Simulation summary

Calculations on Nb2VC3 (C2/m) with r²SCAN yield a modulus of rigidity of 202 GPa and an elastic modulus (E) of 490 GPa.